Simulation summary

## dissociation of adsorbed RuO(Me-amd) into adsorbed RuO and adsorbed Me-amd on Ru(10-15), Me-amd: N,N'-dimethylacetamidinate
rev-vdW-DF2 results
remark: the barrier may be too low, as DFT didn't follow the whole path
r(Ru···N) of the scissile bond in the transition structure: 2.63 Å
absolute value of the transition-state imaginary frequency, frozen slab: 215 cm⁻¹
net atomic Bader charges summed over the adsorbate in the transition state: -1.19 e
ZPE difference between transition state and initial state: -0.04 eV